Calculated properties

* amorphous In-Ga oxide (In:Ga = 3:1), O atom (neighbours In at 2.06 Å (which has 6 O), In at 2.07 Å (6 O), In at 2.14 Å (4 O); 3.14 Å from the defect) at an O vacancy holding one H (charge 0; as H on metal; the missing O was bonded to 2 In and 1 Ga; nearest metals In at 2.0 Å, In at 2.1 Å, In at 3.4 Å, In at 3.5 Å and In at 3.7 Å): r2SCAN meta-GGA (remark: not checked against measurements; a learned potential made the glass; this form is never the stable one in HSE06) ¹⁷O isotropic hyperfine coupling constant -58.6 MHz, ¹⁷O hyperfine tensor eigenvalue closest to zero -43.3 MHz, principal ¹⁷O hyperfine coupling constant of intermediate magnitude -43.3 MHz, ¹⁷O hyperfine principal value (largest in magnitude) -89.2 MHz
* melt-quenched amorphous InGaZnO₄ (quench rate 3 K/ps), O atom (neighbours Ga at 1.81 Å (which has 4 O), Zn at 1.98 Å (4 O), In at 2.10 Å (5 O); 3.25 Å from the defect) at an O vacancy (charge +1; the missing O was bonded to 2 In and 1 Ga; nearest metals Ga at 1.7 Å, In at 1.9 Å, In at 2.4 Å, Zn at 3.2 Å and Zn at 3.3 Å): r2SCAN meta-GGA (remark: not checked against measurements; a learned potential made the glass; this form is never the stable one in HSE06) ¹⁷O isotropic hyperfine coupling constant -39.9 MHz, ¹⁷O hyperfine tensor eigenvalue closest to zero -28.1 MHz, principal ¹⁷O hyperfine coupling constant of intermediate magnitude -28.2 MHz, ¹⁷O hyperfine principal value (largest in magnitude) -63.5 MHz
* amorphous phase of In-Ga-Zn-O with 3:2:1 cation stoichiometry, O atom (neighbours In at 2.07 Å (which has 4 O), In at 2.26 Å (6 O), In at 2.30 Å (5 O), In at 2.33 Å (5 O); 2.94 Å from the defect) at an O vacancy (charge +1; the missing O was bonded to 3 In; nearest metals In at 2.1 Å, In at 2.4 Å, In at 3.2 Å, In at 3.3 Å and Ga at 3.5 Å): r2SCAN meta-GGA (remark: not checked against measurements; a learned potential made the glass; it may ionize in a larger cell; this form is never the stable one in HSE06) ¹⁷O isotropic hyperfine coupling constant -97.0 MHz, ¹⁷O hyperfine tensor eigenvalue closest to zero -94.0 MHz, principal ¹⁷O hyperfine coupling constant of intermediate magnitude -94.0 MHz, ¹⁷O hyperfine principal value (largest in magnitude) -102 MHz
* amorphous In-Ga oxide (In:Ga = 1:5), O atom (neighbours Ga at 1.84 Å (which has 4 O), Ga at 1.85 Å (4 O), Ga at 1.96 Å (5 O); H at 2.12 Å; 2.12 Å from the defect) at interstitial H (charge 0; as unbonded H; nearest metals Ga at 2.2 Å, Ga at 2.9 Å, Ga at 3.0 Å, Ga at 3.1 Å and Ga at 3.1 Å): HSE06 on r2SCAN geometries (remark: a learned potential made the glass; this form is never the stable one in HSE06) ¹⁷O isotropic hyperfine coupling constant -48.2 MHz, ¹⁷O hyperfine tensor eigenvalue closest to zero -34.7 MHz, principal ¹⁷O hyperfine coupling constant of intermediate magnitude -34.7 MHz, ¹⁷O hyperfine principal value (largest in magnitude) -75.2 MHz